Simulation summary

We ran r²SCAN on beta-germanium nitride in P6₃/m ((10-10) biaxial strain, ε = -2%) and found that its calculated lowest direct band-gap energy E_dir is 2.826 eV. When trigonal Ba₂CaS₃ in P-3m1 is calculated with GGA-PBEsol (remark: without LO-TO splitting), the top zone-centre optical mode is 270 cm-1. We ran BEEF-vdW on anti-ThCr2Si2-type Gd₂BiO₂ (uniaxial [001] strain of +1%, laterally clamped) and found that its magnetization M is 2.79 μB per atom. When trigonal LaHgO₆I in P312 is calculated with B1WC, the calculated lowest direct band-gap energy E_dir is 3.259 eV. When rhombohedral InGa₃Al₃As₇ in R3m is calculated with HSE, the calculated energy band gap is 1.10 eV. We ran r2SCAN+D3(BJ)-ATM on orthorhombic aluminum monoxide in Imm2 and found that its average high-frequency dielectric constant is 4.042 and its isotropically averaged refractive index n(λ → ∞) is 2.010. When orthorhombic CaLaPd₆Au₄ in Immm is calculated with GGA-PBEsol (remark: without LO-TO splitting), the top zone-centre optical mode is 252 cm-1. When monoclinic SrBi₂O₄ in C2/m (uniaxial [001] strain of +2%, laterally clamped) is calculated with RS-DDH+SOC, the calculated lowest direct band-gap energy E_dir is 4.218 eV.